DFT results

We ran HSE06 on r2SCAN geometries on an O atom (bonded to 4 In; 3.27 Å from the defect) at interstitial H (charge +1; as a hydroxyl; nearest metals Zn at 2.7 Å, In at 2.7 Å, In at 2.9 Å, Zn at 3.0 Å and In at 3.2 Å) in amorphous In-Zn-O with In:Zn = 2:1 (remark: such values missed their lab check; a learned potential made the glass) and found that its quadrupole coupling C_Q of ¹⁷O is 0.95 MHz. When an ordered monolayer of the sulfonic acid C12H26O3S (R-SO3H → RSO3* + ½ H2, R = dodecyl) on clean Co(0001) (4.76 molecules per square nanometre, with 1 in the computational cell) is calculated with r2SCAN+rVV10 on rev-vdW-DF2 geometries (remark: this kind of calculation missed its lab check; such changes were mostly too negative), the change in work function on coating is -0.78 eV. We ran HSE on F on O's site in amorphous In-Ga oxide (In:Ga = 1:2) (Fermi level at the conduction band minimum, against ½F2 and ½O2) (remark: a learned potential made the glass; not checked against measurements; some sites trap no further electrons) and found that its standard deviation over sites of the formation energy (charge +1) is 0.35 eV. We ran RPBE//r2SCAN+rVV10 on the reaction Zr(py)* + pyridine(g) → Zr(py)2* (py = pyridine) at a top Zr atom (originally bonded to 6 F) on (100) surface of β-ZrF₄ (lateral cell area of 1.54 nm²) (remark: not checked against measurements; a state may be metastable) and found that its reaction energy of the ligand's uptake is 0.39 eV. When hexanethiol adsorbed on amorphous Si₃N₄ with 4.3 NH₂ and 4.3 NH per 100 Å² of surface (1.16 nm² slab cell, gas phase at 10 Pa) is calculated with transition-state theory on ωB97M-V//r2SCAN+rVV10 (remark: not checked against measurements; one patch of a glass that a learned potential made; the slab has a lower form), the log10 of the equilibrium fractional coverage by the intact molecule, ignoring reactions (250 °C) is -5.8. We ran optB88-vdW//rev-vdW-DF2 on the HCOO/Mo(321) adsorption system (remark: the same calculation in rev-vdW-DF2 missed its lab check) and found that its formation energy (against H2O(g), CH4(g) and H2(g)) is -0.59 eV. When the gas-phase dissociative ionization e⁻ + Hf(tBu)(OMe)3 → Hf(OMe)3 + tBu⁺ + 2 e⁻ is calculated with B2GP-PLYP-D3(BJ)//ωB97X-D3(BJ) (remark: not checked against measurements), the thermochemical threshold energy at 0 K is 9.67 eV. We ran ωB97X-D3(BJ) on the gas-phase reaction CH3CH2SH + Si(O)(OSiH3)3 → CH2CH2SH + Si(OH)(OSiH3)3 (second reactant: a molecular model of a non-bridging oxygen, which is an Si-O radical; surface modeled: silica) and found that its activation entropy at 298 K and 1 bar (from separated reactants, doublet path) is -211.1 J/(mol K) and its zero-point contribution to the activation enthalpy (from separated reactants, doublet path) is -3.5 kJ/mol.